Computed values

crystal  symmetry  case  functional  distance from Zn to its nearest atom (at the core) [Å]  Löwdin charge of Zn (at the core) [e]  distance of its best site from the core's centre [Å]  excess Voronoi volume of its best site in the clean core [%]
columbium  Im-3m  substitutional Zn on the Nb site at the 1/2⟨111⟩ 71° mixed dislocation, dislocation with b = 1/2⟨111⟩ lying along ⟨111⟩ in the (110) slip plane, defect–image distance 8.5 Å along the line  DFT-PBEsol  2.58  1.09  1.5  -4.1